DFT results

Crystal, System, Method, Remark, Quadrupole coupling C_Q of ¹⁷O [MHz]
low-density non-crystalline InGaZnO4 (mass density 5.24 g/cm³), "O atom (bonded to 2 In and 1 Zn; to 2 In and 2 Zn without the defect; 3.67 Å from the defect) at an O vacancy (charge 0; the missing O was bonded to 2 In and 1 Zn; nearest metals In at 1.8 Å, Zn at 2.1 Å, In at 2.5 Å, Ga at 3.1 Å and Ga at 3.6 Å)", LAK on r2SCAN geometries, such values missed their lab check; a learned potential made the glass, 3.73